Simulation summary

At the r2SCAN+rVV10 level, W single atom on defective free-standing 1H-MoS₂ monolayer with one missing Mo atom (where it lands) (remark: this method missed its lab check) shows a distance from the sheet's mid-plane of 0.00 Å.

At the r2SCAN+rVV10 level, Fe adatom on free-standing graphene with a tetravacancy (one C and its three nearest neighbours removed) (where it lands) (remark: this method missed its lab check) shows a distance from the sheet's mid-plane of 0.00 Å.

At the r2SCAN+rVV10 level, one calcium atom on free-standing graphene with a single carbon vacancy whose 3 rim atoms are replaced by nitrogen (where it lands) (remark: this method missed its lab check) shows a distance from the sheet's mid-plane of 1.66 Å.

According to r2SCAN+rVV10, single Bi adatom on a free-standing pristine 1T-ZrS₂ monolayer (where it lands) (remark: this method missed its lab check) has a distance from the sheet's mid-plane of 3.10 Å.

According to r2SCAN+rVV10, one Hf atom on free-standing monolayer 1H-MoS2 with Nb in place of one Mo (where it lands) (remark: this method missed its lab check) has a distance from the sheet's mid-plane of 3.23 Å.

At the r2SCAN+rVV10 level, single Ta atom on freestanding 1H-WS₂ monolayer with two adjacent S column vacancies (four S atoms missing) (at the transition state for passing through) shows a distance from the sheet's mid-plane of 0.47 Å, a Bader charge of Ta of 0.85 e, a Hirshfeld moment of Ta of 0.31 μB, a net spin moment of 1 μB, a shortest Ta-W distance of 2.46 Å and a shortest Ta-S distance of 2.48 Å.

According to r2SCAN+rVV10, one Mg atom on free-standing graphene with a divacancy rebuilt as three pentagons and three heptagons (where it lands) (remark: this method missed its lab check) has a distance from the sheet's mid-plane of 1.87 Å.

At the r2SCAN+rVV10 level, one Hf atom on free-standing pristine monolayer 1H-WSe2 (at the transition state for passing through) (remark: the highest hop lies on one face, not in the crossing) shows a distance from the sheet's mid-plane of 3.08 Å, a Bader charge of Hf of 1.11 e, a Hirshfeld moment of Hf of 1.36 μB, a net spin moment of 2 μB, a shortest Hf-Se distance of 2.48 Å and a shortest Hf-W distance of 3.07 Å.

At the r2SCAN+rVV10 level, Pd single atom on defective free-standing 1H-MoTe₂ monolayer with one missing Mo atom (where it lands) (remark: this method missed its lab check) shows a distance from the sheet's mid-plane of 2.48 Å.

According to r2SCAN+rVV10, isolated tantalum atom on a free-standing hexagonal BN monolayer with a divacancy (at the transition state for passing through) has a distance from the sheet's mid-plane of 0.00 Å, a Bader charge of Ta of 1.69 e, a Hirshfeld moment of Ta of 0.82 μB, a net spin moment of 1 μB, a shortest Ta-N distance of 1.94 Å and a shortest Ta-B distance of 2.21 Å.

At the r2SCAN+rVV10 level, defect-free freestanding graphene with one Xe atom on it (in its physisorption well) shows a distance from the sheet's mid-plane of 3.62 Å, a Bader charge of Xe of 0.01 e, a shortest distance from the guest Xe to the sheet's C of 3.86 Å, a largest displacement of an atom of the sheet of 0.03 Å and a net spin moment of 0.00 μB.

According to r2SCAN+rVV10, one Pd atom on free-standing graphene with a single C vacancy, at 2% biaxial tension (where it lands) (remark: this method missed its lab check) has a distance from the sheet's mid-plane of 1.15 Å.

At the r2SCAN+rVV10 level, Sn adatom on a free-standing graphene monolayer with one missing C atom (at the transition state for passing through) shows a distance from the sheet's mid-plane of 0.09 Å, a Bader charge of Sn of 1.62 e, a Hirshfeld moment of Sn of 0.00 μB, a net spin moment of 0 μB, a shortest Sn-C distance of 1.89 Å and a deformation energy of the sheet of 3.59 eV.

According to r2SCAN+rVV10, single Y atom on freestanding graphene with a H-terminated four-atom hole (one C and its three neighbours), one H on each of 6 rim atoms (where it lands) (remark: this method missed its lab check) has a distance from the sheet's mid-plane of 0.15 Å.

At the r2SCAN+rVV10 level, an isolated Ru atom on suspended defect-free single-layer 2H-MoS₂, strained 2% biaxially in tension (at the transition state for passing through) shows a distance from the sheet's mid-plane of 0.68 Å, a Bader charge of Ru of 0.31 e, a Hirshfeld moment of Ru of 0.04 μB, a net spin moment of 0 μB, a shortest Ru-S distance of 2.23 Å and a shortest Ru-Mo distance of 2.44 Å.

According to r2SCAN+rVV10, Pb adatom on a free-standing graphene monolayer with one missing C atom (where it lands) (remark: this method missed its lab check) has a distance from the sheet's mid-plane of 1.88 Å.

At the r2SCAN+rVV10 level, a lone Nb adatom on suspended monolayer graphene with a Stone-Wales defect (where it lands) (remark: this method missed its lab check) shows a distance from the sheet's mid-plane of 1.39 Å.

At the r2SCAN+rVV10 level, one Ni atom on free-standing monolayer h-BN with a divacancy (at the transition state for passing through) shows a distance from the sheet's mid-plane of 0.00 Å, a Bader charge of Ni of 0.68 e, a Hirshfeld moment of Ni of 1.29 μB, a net spin moment of 2 μB, a shortest Ni-N distance of 1.79 Å and a shortest Ni-B distance of 2.04 Å.

At the r2SCAN+rVV10 level, one Cs atom on free-standing monolayer h-BN with a divacancy (at the transition state for passing through) shows a distance from the sheet's mid-plane of 0.15 Å, a Bader charge of Cs of 0.82 e, a Hirshfeld moment of Cs of 0.12 μB, a net spin moment of 1 μB, a shortest Cs-B distance of 2.24 Å and a shortest Cs-N distance of 2.29 Å.

At the rev-vdW-DF2 level, one Ta atom on free-standing pristine monolayer 1H-NbS2 (where it lands) (remark: the same calculation in r2SCAN+rVV10 missed its lab check) shows a distance from the sheet's mid-plane of 2.22 Å.

According to rev-vdW-DF2, one Cu atom on free-standing pristine monolayer 1H-TaS2 (at the transition state for passing through) has a distance from the sheet's mid-plane of 0.32 Å, a Bader charge of Cu of 0.24 e, a Hirshfeld moment of Cu of 0.00 μB, a net spin moment of 0 μB, a shortest Cu-S distance of 2.21 Å and a shortest Cu-Ta distance of 2.51 Å.

According to r2SCAN+rVV10, one Ir atom on free-standing monolayer 1T-SnS2 with two S vacancies, one in each face and as close as they can be (where it lands) (remark: this method missed its lab check) has a distance from the sheet's mid-plane of 0.79 Å.

At the r2SCAN+rVV10 level, one Ru atom on free-standing pristine graphene, at 4% biaxial tension (where it lands) (remark: this method missed its lab check) shows a distance from the sheet's mid-plane of 1.67 Å.

According to r2SCAN+rVV10, single Hf adatom on a free-standing pristine 1T-TiS₂ monolayer (at its deepest site) (remark: a lower state that displaces an atom of the sheet isn't counted) has a distance from the sheet's mid-plane of 1.31 Å, a Bader charge of Hf of 2.05 e, a shortest Hf-S distance of 2.37 Å and a shortest Hf-Ti distance of 3.06 Å.

According to r2SCAN+rVV10, indium adatom on freestanding polycrystalline-type graphene with a 21.8° tilt grain boundary of pentagon-heptagon (5-7) dislocations (where it lands) (remark: this method missed its lab check) has a distance from the sheet's mid-plane of 2.44 Å.

According to r2SCAN+rVV10, one P atom on free-standing monolayer h-BN with a single B vacancy (at the transition state for passing through) has a distance from the sheet's mid-plane of 0.13 Å, a Bader charge of P of 2.10 e, a magnetic moment in the PAW sphere of P of 0.05 μB, a shortest distance from the guest P to the sheet's N of 1.65 Å, a largest displacement of an atom of the sheet of 0.82 Å and a deformation energy of the sheet of 0.52 eV.

At the r2SCAN+rVV10 level, an Pt adatom on suspended graphene containing a divacancy (DV) (at the transition state for passing through) shows a distance from the sheet's mid-plane of 0.00 Å, a Bader charge of Pt of 0.58 e, a Hirshfeld moment of Pt of 0.00 μB, a net spin moment of 0 μB, a shortest Pt-C distance of 1.95 Å and a deformation energy of the sheet of 3.52 eV.

According to r2SCAN+rVV10, one Rh atom on a perfect GaSe monolayer without a substrate (at the transition state for passing through) has a distance from the sheet's mid-plane of 2.83 Å, a Bader charge of Rh of -0.03 e, a Hirshfeld moment of Rh of 0.78 μB, a net spin moment of 1 μB, a shortest Rh-Ga distance of 2.26 Å and a shortest Rh-Se distance of 2.39 Å.

At the r2SCAN+rVV10 level, Cd adatom on free-standing graphene with a divacancy having 4 edge C atoms substituted by O (at the transition state for passing through) shows a distance from the sheet's mid-plane of 2.11 Å, a Bader charge of Cd of 0.31 e, a shortest Cd-O distance of 2.37 Å and a deformation energy of the sheet of 2.88 eV.

At the r2SCAN+rVV10 level, single Rh atom on unsupported 1H-phase MoSe₂ monolayer with a pore left by removing one Mo and its full shell of six Se (where it lands) (remark: this method missed its lab check) shows a distance from the sheet's mid-plane of 0.20 Å.

According to r2SCAN+rVV10, isolated Pt atom on substrate-free 1T-HfS₂ single layer with a cross-layer S vacancy pair on nearest-neighbour top and bottom sites (at the transition state for passing through) has a distance from the sheet's mid-plane of 0.16 Å, a Bader charge of Pt of -1.06 e, a Hirshfeld moment of Pt of 0.00 μB, a net spin moment of 0 μB, a shortest Pt-Hf distance of 2.48 Å and a deformation energy of the sheet of 0.69 eV.

At the r2SCAN+rVV10 level, isolated Fe atom on substrate-free 1T-TiS₂ single layer with a cross-layer S vacancy pair on nearest-neighbour top and bottom sites (where it lands) (remark: this method missed its lab check) shows a distance from the sheet's mid-plane of 2.03 Å.